Calculated properties

At the HSE06 on r2SCAN geometries level, a hydroxyl's H at interstitial H (charge +1) in amorphous indium-gallium oxide (1:2 In:Ga) (remark: such values missed their lab check, which had only other elements; a learned potential made the glass; some sites aren't minima in HSE06; some sites include a lasting rearrangement of the glass) shows an avg. absolute ²H QCC (C_Q, 32 sites) of 0.226 MHz, a smallest absolute ²H quadrupole coupling constant C_Q among 32 sites of 0.161 MHz, an upper end of the range of ²H C_Q magnitudes at 32 sites of 0.290 MHz, a variability (1 SD) in the magnitude of the ²H QCC (C_Q) across 32 sites of 0.041 MHz, a size of the quadrupole coupling C_Q of ²H, mean over the 7 sites where its O is bonded to 2 Ga of 0.243 MHz and a ²H quadrupole coupling e²qQ/h (C_Q), average magnitude over the 7 sites with the H-bearing O bonded to 2 In and 1 Ga of 0.199 MHz. According to GGA-PBEsol, the band of the symmetric C-H stretch of CH3 bonded to C (one mode per cell) at the reacting site before the step Et* + H* → C2H6 (earlier: C2H6 dissociates at a bond to H) on bare Ir(111) surface (1.0 nm² cell) has an average length of the bonds undergoing the stretching vibration of 1.112 Å.